Simulation summary

crystal  space group  system  theory  remark  result
NbCoTe₂  Cmce  ultrathin sheet, 1 layer  r2SCAN meta-GGA  -  electronic DOS in a window of about ±0.2 eV centered on the Fermi energy 0.684 states/eV per atom
zinc-blende gallium monoarsenide  F4̄3m  substitutional copper impurity at the gallium site, 1 in 16  SevenNet-0+D3(BJ) (machine-learned potential)  -  substitution energy E_sub 1.34 eV
Heusler Co₂FeSi  -  substitutional nickel impurity at the silicon site, 1 in 8  HSE06 hybrid DFT  -  substitution energy E_sub 1.54 eV
Sr2MgAu  P4/mmm  (110) surface, 13.4 Å film  TASK  doubtful  electronic DOS in a window of about ±0.2 eV centered on the Fermi energy 0.872 states/eV per atom
Pd2GeSi  P21  (100) surface, 4.9 Å film  HSE06 hybrid DFT  doubtful: it includes the strain energy of another functional's geometry  specific surface energy 0.60 J m-2
GeSi₅  P2₁/m  -  BEEF-vdW  doubtful: it includes the strain energy of another functional's geometry  E_form 0.02 eV atom⁻¹
W₅Mo₄  I4/mmm  -  r2SCAN meta-GGA  -  electronic DOS in a window of about ±0.2 eV centered on the Fermi energy 0.474 states/eV per atom
K₂Li₃Br₅  C2/m  (010) facet, 4.2 Å film  r2SCAN meta-GGA  -  valence band maximum below the vacuum level 6.90 eV
Mn₅ZnGa₂  I4/mmm  (100) facet, 5.6 Å film  r2SCAN meta-GGA  -  electronic DOS in a window of about ±0.2 eV centered on the Fermi energy 0.624 states/eV per atom; spin polarisation in the vicinity of the Fermi level -32.24 %; maximum site-projected spin moment 4.097 Bohr magnetons
RuIrO₄  I4₁md  -  DFT (PBEsol)  -  E_form -1.01 eV atom⁻¹
titanium disulphide  C2/m  ultrathin sheet, 3 layers  r2SCAN-L  -  electron affinity (EA) 5.79 eV
CuIn  P6₃/mmc  substitutional tin impurity at the indium site, 1 in 12  r2SCAN meta-GGA  doubtful  electronic DOS in a window of about ±0.4 eV centered on the Fermi energy 0.377 states/eV per atom
Ga₄NP₂Sb  P3m1  (112̄0) facet, 3.8 Å film  r2SCAN meta-GGA  -  specific surface energy 0.21 J m-2
Ta₂WMoS₈  P3m1  substitutional yttrium impurity at the tantalum site (site 1 of 2), 1 in 6  r2SCAN meta-GGA  -  electronic DOS in a window of about ±0.4 eV centered on the Fermi energy 0.276 states/eV per atom
In₂Al₂AsSb₃  P1  -  optPBE-vdW  doubtful: the gap is so narrow that the bands may be crossed or inverted  calculated energy band gap 0.13 eV
Mg3Rh2Zn4  C2/m  (100) surface, 16.6 Å film  DFT (PBEsol)  -  electronic DOS in a window of about ±0.2 eV centered on the Fermi energy 0.348 states/eV per atom
In₄PSb₃  R3m  (112̄0) facet, 11.2 Å film  r2SCAN+D3(BJ)  doubtful: it includes the strain energy of another functional's geometry  specific surface energy 0.54 J m-2
TaNb₂  I4/mmm  (001) facet, 19.7 Å film  MACE-MPA-0 (machine-learned potential)  -  specific surface energy 2.16 J m-2
La₂ScIr₄Ga₃  C222  -  r2SCAN+SOC  -  electronic DOS in a window of about ±0.4 eV centered on the Fermi energy 0.532 states/eV per atom
ZrAuGa₂  P4/mmm  substitutional lithium impurity at the gallium site, 1 in 16  r2SCAN meta-GGA  -  length of lattice vector a 4.184 Å; lattice constant c 3.984 Å; average distance from the dopant site to its 12 nearest neighbors 2.874 Å; relative change in mean atomic volume -0.147 %
Ba₃Se₂Po  P3̄m1  (101̄0) facet, 12.3 Å film  HSE06 hybrid DFT  -  electron affinity (EA) 2.48 eV
CsRbMgFeH₆  P3m1  -  SG4  -  B_0 21 GPa
NbCu₂Zn₃  P4/mmm  substitutional lithium impurity at the zinc site (14-fold site), 1 in 12  DFT (PBEsol)  -  electronic DOS in a window of about ±0.4 eV centered on the Fermi energy 0.360 states/eV per atom
RbVOBr₄  C2  neutral bromine self-interstitial, 28-atom cell, from the pure elements  r2SCAN+D3(BJ)  -  formation energy 0.52 eV
lead hexafluorozirconate  Cmme  (110) facet, 9.3 Å film  vdW-DF-C09  -  electron affinity (EA) 3.29 eV
TaRhCu₃Ni  R3m  -  r2SCAN meta-GGA  -  B_0 226 GPa
In₃GaSe₄  R3m  substitutional tin impurity at the indium site (site 2 of 3), 1 in 12  rVV10  doubtful: the moment doesn't fit the electron count, so bands are partly filled on this k-mesh  net μ_spin per cell 0.556 Bohr magnetons; maximum site-projected spin moment 0.068 Bohr magnetons
Ba₂SO  Pnnm  -  HSEsol  -  calculated energy band gap 3.01 eV
BaPb₂S₃  P3̄m1  neutral lead-on-sulfur antisite (next to 6 Pb), 24-atom cell, from the pure elements  AM05  doubtful: it includes the strain energy of another functional's geometry  formation energy 3.51 eV
Cd₂Zn₃S₅  C2  substitutional indium impurity at the zinc site (site 2 of 2), 1 in 9  r2SCAN meta-GGA  -  substitution energy E_sub 1.74 eV
Sn₂La₃BiPb₂O₁₂  R3  -  MACE-MPA-0+D3(BJ) (machine-learned potential)  -  cell volume per atom 16.0 Å³/atom
Au₃Cu  Pm3̄m  substitutional lead impurity at the gold site, 1 in 24  r2SCAN meta-GGA  -  substitution energy E_sub 0.80 eV